Calculated properties

compound, symmetry, method, result
ScMgRuCu, F-43m, r²SCAN, ⟨V_Bader⟩(Sc) 10.5 Å3; ⟨V_Bader⟩(Mg) 5.5 Å3; ⟨V_Bader⟩(Ru) 27.3 Å3; ⟨V_Bader⟩(Cu) 19.5 Å3
Sc4Pt2Sn, P63/mmc, r²SCAN, mean interband ε″ (800–2500 nm) 44